First-principles data

clean Co(0001) surface versus an a-SiO2 surface with 4.1 OH groups per nm², initial uptake of HfCl4 with no inhibitor, precursor partial pressure 10 Pa
functional: transition-state theory on optB88-vdW//r²SCAN+rVV10 (no better than guessing on published processes)
remark: r2SCAN+rVV10 missed its lab check on sticking probabilities; first steps on ideal surfaces, not a film's selectivity; one patch of a glass that a learned potential made; the limits are for a further step that takes 1 s or no time; the slab has a lower form; this approach missed its lab check on selectivity; uptake on Co(0001) may be too high
lower bound on the orders of magnitude by which uptake is faster on Co(0001) than on SiO2 at 350 °C: -2.0
upper end of the range of log10(rate on Co(0001) / rate on SiO2) for uptake at 350 °C: 0.1